First-principles data

SnK2I6 in P2_1/c was studied in r²SCAN, where its d_min(Sn–any atom) equals 2.880 angstrom.